Simulation summary

| crystal | symmetry | system | method | remark | result |
|---|---|---|---|---|---|
| Mo | Im-3m | stretched along [110], otherwise unconstrained | r2SCAN | past the first instability in r2SCAN | transverse strain along [001] at 37.5% tensile strain -4.6 % |
| CoSi2 | Fm-3m | fluorite-type structure, under a constant hydrostatic tension of 2 GPa, in tension along [111], other stresses relaxed, stress and strain counted from the hydrostatic state | r2SCAN | - | transverse strain along [1-10] at 1% tensile strain -0.3 %; transverse strain along [1-10] at 2.5% tensile strain -0.7 %; transverse strain along [1-10] at 5% tensile strain -1.4 %; transverse strain along [1-10] at 7.5% tensile strain -2.2 %; transverse strain along [1-10] at 8.8% tensile strain -2.6 % |
| TaN | Fm-3m | stretched along [100], otherwise unconstrained | r2SCAN | in r2SCAN the structure is unstable, or nearly so, even before it's strained | transverse strain along [010] at 12.5% tensile strain -2.2 %; transverse strain along [010] at 13.8% tensile strain -2.4 %; transverse strain along [010] at 15% tensile strain -2.6 % |
| Ge | Fd-3m | constant hydrostatic P = 4 GPa, tension ∥ [100], other σ_ij relaxed, σ and ε referenced to the state under P alone | r2SCAN | - | lateral strain normal to both the tensile axis and [010] at 15% elongation -3.2 %; lateral strain normal to both the tensile axis and [010] at 17.5% elongation -3.6 %; lateral strain normal to both the tensile axis and [010] at 20% elongation -4.1 %; lateral strain normal to both the tensile axis and [010] at 22.5% elongation -4.6 %; lateral strain normal to both the tensile axis and [010] at 25% elongation -5.2 %; lateral strain normal to both the tensile axis and [010] at 27.5% elongation -6.2 % |
| AlN | P63mc | WZ, [0001] tension, other σ_ij = 0 | r2SCAN | - | transverse strain along [2-1-10] at 15% tensile strain -1.3 %; transverse strain along [2-1-10] at 15.8% tensile strain -1.3 %; transverse strain along [2-1-10] at 17.5% tensile strain -1.2 %; transverse strain along [2-1-10] at 20% tensile strain -1.0 % |
| Si3N4 | P63/m | β-Si3N4-type structure, in compression along [0001], other stresses relaxed | r2SCAN | past the first instability in r2SCAN | ε_trans (⊥ load, ⊥ [2-1-10]) at ε_axial = −12% 2.0 %; ε_trans (⊥ load, ⊥ [2-1-10]) at ε_axial = −14% 2.3 %; ε_trans (⊥ load, ⊥ [2-1-10]) at ε_axial = −16% 2.6 %; ε_trans (⊥ load, ⊥ [2-1-10]) at ε_axial = −18% 2.9 %; ε_trans (⊥ load, ⊥ [2-1-10]) at ε_axial = −20% 3.0 %; ε_trans (⊥ load, ⊥ [2-1-10]) at ε_axial = −22% 3.4 % |
| MoSi2 | I4/mmm | C11b crystal, stretched in the [110] direction, cell otherwise free to relax | r2SCAN | past the first instability in r2SCAN | transverse strain along [001] at 12.5% tensile strain -1.1 %; transverse strain along [001] at 15% tensile strain -1.2 %; transverse strain along [001] at 17.5% tensile strain -1.3 %; transverse strain along [001] at 20% tensile strain -1.4 %; transverse strain along [001] at 22.5% tensile strain -1.5 %; transverse strain along [001] at 25% tensile strain -1.5 % |
| W | Im-3m | compression ∥ [100], all other σ_ij = 0 | r2SCAN | - | ε_trans along [010] at ε_axial = −0.8% 0.2 %; ε_trans along [010] at ε_axial = −2% 0.5 %; ε_trans along [010] at ε_axial = −4% 1.1 %; ε_trans along [010] at ε_axial = −6% 1.8 %; ε_trans along [010] at ε_axial = −8% 2.5 %; ε_trans along [010] at ε_axial = −10% 3.4 % |
| WSi2 | I4/mmm | C11b structure, in compression along [110], other stresses relaxed | r2SCAN | past the first instability in r2SCAN | ε_trans (⊥ load, ⊥ [001]) at ε_axial = −16% 2.2 %; ε_trans (⊥ load, ⊥ [001]) at ε_axial = −17.4% 2.7 %; ε_trans (⊥ load, ⊥ [001]) at ε_axial = −18% 2.8 %; ε_trans (⊥ load, ⊥ [001]) at ε_axial = −19% 3.2 %; ε_trans (⊥ load, ⊥ [001]) at ε_axial = −20% 3.6 % |
| Al | Fm-3m | under a constant hydrostatic tension of 2 GPa, in tension along [100], other stresses relaxed, stress and strain counted from the hydrostatic state | r2SCAN | past the first instability in r2SCAN | lateral strain normal to both the tensile axis and [010] at 20% elongation -3.5 %; lateral strain normal to both the tensile axis and [010] at 22.5% elongation -3.6 %; lateral strain normal to both the tensile axis and [010] at 25% elongation -3.7 %; lateral strain normal to both the tensile axis and [010] at 27.5% elongation -3.8 %; lateral strain normal to both the tensile axis and [010] at 30% elongation -4.0 %; lateral strain normal to both the tensile axis and [010] at 32.5% elongation -4.1 % |
| GaAs | F-43m | ordered substitutional alloy with Zn occupying 1/8 of the Ga sites, charge-neutral Ga7ZnAs8 cell with F-43m symmetry, under [111] uniaxial tensile stress, remaining stresses zero | r2SCAN | - | lateral strain normal to both the tensile axis and [1-10] at 1% elongation -0.2 %; lateral strain normal to both the tensile axis and [1-10] at 2.5% elongation -0.6 %; lateral strain normal to both the tensile axis and [1-10] at 5% elongation -1.0 %; lateral strain normal to both the tensile axis and [1-10] at 7.5% elongation -1.5 %; lateral strain normal to both the tensile axis and [1-10] at 10% elongation -1.7 %; lateral strain normal to both the tensile axis and [1-10] at 12.5% elongation -1.9 % |
| Cu | Fm-3m | stretched along [111], otherwise unconstrained | r2SCAN | past the first instability in r2SCAN | transverse strain along [1-10] at 22.5% tensile strain -3.0 %; transverse strain along [1-10] at 25% tensile strain -3.2 %; transverse strain along [1-10] at 27.5% tensile strain -3.3 % |